Q: What does HSE06 give for the Mg₂LaPt (010) surface (Cmcm) (15.5 Å film)?
A: The WF is 2.6 eV.

Q: What does HISS give for the Fe₂Pt₂Pd₅ (010) surface (C2/m) (7.6 Å film) (remark: doubtful: the cells may be in different spin or electronic states, so their differences needn't come from the stated change)?
A: The WF is 4.9 eV.

Task: estimate the r2SCAN result for the CoNiAs (101̄0) surface (P6̄2m) (10.4 Å film).
Answer: WF 4.8 eV

Q: What does vdW-DF-cx give for the TaNb₂W₈ (001) surface (C2/m) (20.6 Å film)?
A: The WF is 3.3 eV.

Q: What does PBEsol give for the η-Ti₃N₂ (112̄0) surface (7.5 Å film)?
A: The WF is 3.2 eV.

Task: estimate the PBEsol result for a thin film exposing the (0001) face of Zr₃In (about 10 Å thick, with Sn for the outermost In).
Answer: WF 4.2 eV

Q: What does PBEsol give for the (11-20) surface of Fe2Co (P-6m2) (6.1 Å film) (remark: doubtful)?
A: The WF is 4.3 eV.

Q: What does PBEsol give for the Ba₂CaTaO₆ (010) surface (C2/m) (11.9 Å film)?
A: The WF is 5.6 eV.

Task: estimate the r2SCAN result for the NiAl₅ (112̄0) surface (P3̄m1) (7.0 Å film).
Answer: WF 4.2 eV

Q: What does r2SCAN+rVV10 give for the (10-10) surface of TiTaAl (P63/mmc) (3.9 Å film)?
A: The WF is 4.0 eV.

Q: What does PBEsol give for the Ag₃Te (0001) surface (P6₃/mmc) (9.5 Å film)?
A: The WF is 4.3 eV.

Task: estimate the r2SCAN result for the Pt₄NiCu₄ (001) surface (I4/mmm) (5.5 Å film) (remark: doubtful).
Answer: WF 5.1 eV

Q: What does vdW-DF3-opt1 give for the Sc₃Zn₂Ga (110) surface (P4/mmm) (9.3 Å film)?
A: The WF is 4.1 eV.

Q: What does HISS give for a neutral silicon vacancy in a sheet of Ti₂SiAsTe₂ (24-atom cell)?
A: The WF is 4.7 eV.

Task: estimate the PBEsol result for the (11-20) surface of CaNbO3 (R3c) (11.1 Å film).
Answer: WF 3.0 eV

Q: What does PBEsol give for the Pd₂Ag₇ (101̄0) surface (P3̄1m) (17.0 Å film)?
A: The WF is 4.4 eV.

Task: estimate the HSE12s result for the RuAl₈ (101) surface (I4/mmm) (14.2 Å film).
Answer: WF 4.2 eV

Q: What does PBEsol give for the KPtF₆ (112̄0) surface (R3̄m) (11.4 Å film)?
A: The WF is 8.2 eV.

Task: estimate the r2SCAN result for the Sc₄ZrRu₅ (101) surface (P4/mmm) (12.5 Å film).
Answer: WF 3.5 eV

Q: What does r2SCAN+SOC give for the SrPdP (001) surface (P2₁3) (12.7 Å film)?
A: The WF is 3.6 eV.

Task: estimate the PBEsol result for the (110) surface of WMn2Ga (Fm-3m) (6.2 Å film).
Answer: WF 4.8 eV

Task: estimate the PBEsol result for a thin film exposing the (110) face of ScPtSn (about 9 Å thick).
Answer: WF 3.9 eV

Task: estimate the HSE06 result for the LaPtGe₃ (100) surface (I4mm) (9.0 Å film).
Answer: WF 3.8 eV

Task: estimate the PBEsol result for a thin film exposing the (110) face of LaAlGe (about 8 Å thick).
Answer: WF 3.6 eV

Task: estimate the HSE12s result for the (010) surface of Cu6Zn5Al (Cmmm) (12.6 Å film).
Answer: WF 4.7 eV

Q: What does WC give for the L21-TiNi₂Al (110) surface (6.2 Å film)?
A: The WF is 4.2 eV.

Task: estimate the N12 result for the Ca₃Zn (100) surface (Pnma) (3.9 Å film).
Answer: WF 2.2 eV

Task: estimate the r2SCAN result for the MoPd₂Au₂ (101̄0) surface (P3̄m1) (7.2 Å film).
Answer: WF 4.9 eV

Task: estimate the HSE06 result for the VIr₅ (100) surface (Cmmm) (7.6 Å film).
Answer: WF 5.3 eV

Q: What does rev-vdW-DF2 give for the (10-10) surface of PdPtSb2 (P-3m1) (14.3 Å film)?
A: The WF is 4.6 eV.

Task: estimate the BEEF-vdW result for the Sr₈RhAu₂ (010) surface (C2/m) (9.6 Å film).
Answer: WF 2.6 eV

Task: estimate the optB86b-vdW result for a free-standing 2D crystal of Sb₃Se₄ (R3̄m) (1 layer) (remark: doubtful).
Answer: WF 4.7 eV